First-principles data

* C17H17ClN2O3 in P-1, No. 2: r²SCAN+rVV10 electron density of states mass 12 m_e, effective density of conduction states at 300 K 1.1e+21 per cm³, distance to the next conduction band 0.00 eV, hole mass 6.6 m_e, hole density of states mass 5.5 m_e, effective density of valence states at 300 K 3.3e+20 per cm³
* SrAgBiTe3 in P21/m, No. 11: r²SCAN+rVV10 electron density of states mass 0.67 m_e, effective density of conduction states at 300 K 1.4e+19 per cm³, distance to the next conduction band 0.23 eV, hole mass 0.82 m_e, hole density of states mass 2.5 m_e, effective density of valence states at 300 K 9.8e+19 per cm³
* sodium copper trifluoride in P21/c, No. 14: DFT-r2SCAN electron density of states mass 6.5 m_e, effective density of conduction states at 300 K 4.1e+20 per cm³, distance to the next conduction band of its spin 0.01 eV, hole mass 2.3 m_e, hole density of states mass 3.9 m_e, effective density of valence states at 300 K 2e+20 per cm³
* Li12Mo5O17 in P-1: r²SCAN+U electron density of states mass 3.5 m_e, effective density of conduction states at 300 K 1.7e+20 per cm³, distance to the next conduction band of its spin 0.06 eV, distance to the conduction bottom of the other spin 0.03 eV, hole mass 7.0 m_e, hole density of states mass 5.9 m_e
* Fr2CaBr2Cl2 in I4/mmm, No. 139: r²SCAN+rVV10 electron density of states mass 0.35 m_e, effective density of conduction states at 300 K 5.2e+18 per cm³, distance to the next conduction band 0.48 eV, hole mass 3.1 m_e, hole density of states mass 6.0 m_e, effective density of valence states at 300 K 3.7e+20 per cm³
* rhombohedral boron carbide: DFT-r2SCAN electron density of states mass 4.0 m_e, effective density of conduction states at 300 K 2e+20 per cm³, distance to the next conduction band 0.60 eV, hole mass 0.72 m_e, hole density of states mass 4.1 m_e, effective density of valence states at 300 K 2.1e+20 per cm³
* C10H22MgN4O16P4 in P-1, No. 2: r²SCAN+rVV10 electron density of states mass 13 m_e, effective density of conduction states at 300 K 1.1e+21 per cm³, distance to the next conduction band 0.14 eV, hole mass 7.1 m_e, hole density of states mass 8.0 m_e, effective density of valence states at 300 K 5.7e+20 per cm³
* SrTe2O5 in P21/c, No. 14: DFT-r2SCAN electron density of states mass 1.1 m_e, effective density of conduction states at 300 K 2.9e+19 per cm³, distance to the next conduction band 0.09 eV, hole mass 5.7 m_e, hole density of states mass 4.1 m_e, effective density of valence states at 300 K 2.1e+20 per cm³